First-principles data

* Sr2ZnSbP (space group P21/m): r2SCAN+rVV10 formation energy per atom -1.06 eV per atom
* Eu2CdZn (space group P4/mmm): r2SCAN reflectance at 450 nm 49 %, reflectance at 550 nm 45 %, reflectance at 633 nm 50 %, reflectance at 650 nm 52 %
* Zr5RuCu4 (space group P4/mmm): r2SCAN nearest-neighbour Zr–Cu distance 2.80 Å, nearest-neighbour Zr–Ru distance 2.82 Å
* triclinic Al₄Mg₂Si₅O₁₈ (space group P1): r2SCAN nearest-neighbour Si–O distance 1.57 Å, nearest-neighbour Al–O distance 1.70 Å, nearest-neighbour Mg–O distance 1.97 Å
* tetragonal CoAcPH (space group P4/nmm): r2SCAN size of the spin moment per cobalt atom with spin-orbit interaction included 0.77 μ_B, total spin moment M_spin with spin–orbit coupling (SOC) 0.70 μB per formula unit
* Fr2AgScF6 (space group Fm-3m): r2SCAN + spin-orbit coupling hole-band spin splitting 0.00 meV, valence-band spin-splitting coefficient α 0.00 eV Å, CB spin splitting 0.00 meV, conduction band spin splitting parameter αc 0.00 eV Å
* orthorhombic samarium titanium oxide Sm₂TiO₅ (space group Pnma): r2SCAN stiffness coefficient c44 89.0 GPa, stiffness coefficient c55 58.1 GPa, stiffness coefficient c66 71.9 GPa
* RbSnBr2F (space group P21/m): r2SCAN+rVV10 electron effective mass along b 0.29 m0, electron effective mass in a direction tilted 20 degrees from the c axis 0.72 m0, effective mass of conduction electrons along a direction inclined 20° to the reciprocal lattice vector a* 1.9 m0